With ωB97M-V//ωB97X-D3(BJ), we obtain for the reactant complex of the gas-phase reaction MoH2Cp2 + Si(OCH3)(OSiH3)3 → MoH2(CH3O)Cp + Si(OSiH3)3(cyclo[CHCHCHCHCH]) (singlet; second reactant: a molecular model of a methoxy group; surface modeled: silica) (remark: not checked against measurements) an enthalpy at 298 K relative to the separated reactants of -32.5 kJ/mol.
With PBE0-D3(BJ)//ωB97X-D3(BJ), we obtain for the product-complex minimum on the gas-phase potential energy surface for the protolysis AlHCl2 + H2 → AlH2Cl + HCl (multiplicity = 1) (remark: not checked against measurements) an enthalpy at 298 K relative to the separated reactants of 112.0 kJ/mol.
With PW6B95-D3(BJ)//ωB97X-D3(BJ), we obtain for an intermediate of the gas-phase ligand exchange MoCp2Cl2 + Al(CH3)3 → Mo(CH3)Cp2Cl + Al(CH3)2Cl (singlet, whose only reacting bonds are the old Al-C and the new Al-Cl, off the path) (remark: not checked against measurements; spin-contaminated) an enthalpy at 298 K relative to the separated reactants of 9.3 kJ/mol.
With r2SCAN-D4//ωB97X-D3(BJ), we obtain for the reactant complex of the gas-phase ligand exchange Hf(CH3)I3 + Al(CH3)3 → Hf(CH3)2I2 + Al(CH3)2I (singlet) (remark: not checked against measurements) an enthalpy at 298 K relative to the separated reactants of -70.2 kJ/mol.
Calculations on the reactant complex of the gas-phase protolysis MgCp2 + CH3OH → Mg(CH3O)Cp + CpH (multiplicity = 1) with PW6B95-D3(BJ)//ωB97X-D3(BJ) (remark: not checked against measurements) yield an enthalpy at 298 K relative to the separated reactants of -32.6 kJ/mol.
Calculations on an intermediate species in the vapor-phase ligand exchange of NbHF4 with BH3 producing NbH2F3 and BH2F (singlet state, after bond formation but before bond cleavage) with PBE0-D3(BJ)//ωB97X-D3(BJ) (remark: not checked against measurements) yield an enthalpy at 298 K relative to the separated reactants of -76.7 kJ/mol.
With PW6B95-D3(BJ)//ωB97X-D3(BJ), we obtain for an intermediate species in the vapor-phase ligand exchange of B(CH2CH3)(CH3)2 with Zn(C2H5)2 producing B(CH2CH3)2(CH3) and Zn(C2H5)(CH3) (singlet state, after bond formation but before bond cleavage) (remark: not checked against measurements) an enthalpy at 298 K relative to the separated reactants of -3.7 kJ/mol.
With ωB97M-V//ωB97X-D3(BJ), we obtain for the product complex of the gas-phase protolysis Ti(N(CH3)2)2Cl2 + HCOOH → Ti(N(CH3)2)(HCOO)Cl2 + HN(CH3)2 (multiplicity = 1) (remark: not checked against measurements) an enthalpy at 298 K relative to the separated reactants of -125.1 kJ/mol.